Computed values

La₄Zn₄AsP₃ [Imm2]
functional: r2SCAN meta-GGA
mean distance from P to its 3 nearest neighbours: 2.352 Å